Computed values

We ran r2SCAN with HSE06 band edges on N on O's site in Ca3WO6 [P21/c] (site 4e at 0.26 0.73 0.43) and found that its unpaired electrons (charge +3) is 2, its unpaired electrons (charge +2) is 1, its unpaired electrons (charge +1) is 0.00 and its unpaired electrons (charge -1) is 0.00.
When Na vacancy in KNaTe [Pnma] is calculated with r2SCAN+rVV10 with HSE06 band edges (remark: further charges may be stable), the unpaired electrons (charge 0) is 1 and the unpaired electrons (charge -1) is 0.00.
We ran r2SCAN with HSE06 band edges on the V_{Y} defect in YCoO₃ [Pnma, No. 62] (remark: further charges may be stable) and found that its unpaired electrons (charge +1) is 2, its unpaired electrons (charge 0) is 1, its unpaired electrons (charge -1) is 2, its unpaired electrons (charge -2) is 1 and its unpaired electrons (charge -3) is 0.00.
When the Ce_{Mg} defect in Mg₃Al₂Si₃O₁₂ garnet is calculated with r2SCAN with HSE06 band edges, the unpaired electrons (charge +2) is 0.00, the unpaired electrons (charge +1) is 1 and the unpaired electrons (charge -1) is 1.
When the Na_{Rb} defect in Rb₂Na₃ReO₆ [C2/m, No. 12] is calculated with r2SCAN with HSE06 band edges, the unpaired electrons (charge +2) is 0.00, the unpaired electrons (charge +1) is 1 and the unpaired electrons (charge 0) is 0.00.
We ran r2SCAN+rVV10 with HSE06 band edges on the Cu_{Zn} defect in ZnTe [F4̄3m, No. 216] and found that its unpaired electrons (charge 0) is 1 and its unpaired electrons (charge -1) is 0.00.
We ran r2SCAN+rVV10 with HSE06 band edges on the N_{O} defect in Bi₃B₅O₁₂ [Pnma, No. 62] (Wyckoff site 4c, atomic coordinates 0.28, 0.25, 0.55) (remark: further charges may be stable) and found that its unpaired electrons (charge +3) is 0.00, its unpaired electrons (charge +2) is 1, its unpaired electrons (charge +1) is 0.00 and its unpaired electrons (charge -1) is 0.00.
When the Cuᵢ defect in BiI₃ [P3̄1m, No. 162] is calculated with r2SCAN+rVV10 with HSE06 band edges, the unpaired electrons (charge +2) is 1, the unpaired electrons (charge +1) is 0.00, the unpaired electrons (charge 0) is 1 and the unpaired electrons (charge -1) is 0.00.
We ran r2SCAN with HSE06 band edges on the Sb_{Ge} defect in TiGeO₄ [P2₁/c, No. 14] (remark: further charges may be stable) and found that its unpaired electrons (charge +1) is 0.00 and its unpaired electrons (charge 0) is 1.
We ran r2SCAN with HSE06 band edges on the Sᵢ defect in Al₂CS [P4̄m2, No. 115] (remark: further charges may be stable) and found that its unpaired electrons (charge +1) is 1.
When the P_{S} defect in 3R β-CuSCN [R3m, No. 160] is calculated with r2SCAN with HSE06 band edges, the unpaired electrons (charge 0) is 1 and the unpaired electrons (charge -1) is 0.00.
We ran r2SCAN with HSE06 band edges on the V_{O} defect in MgSe₂O₅ [Pbcn, No. 60] (crystallographic site 8d, x/a = 0.19, y/b = 0.21, z/c = 0.16) (remark: further charges may be stable) and found that its unpaired electrons (charge +2) is 0.00, its unpaired electrons (charge +1) is 1 and its unpaired electrons (charge 0) is 0.00.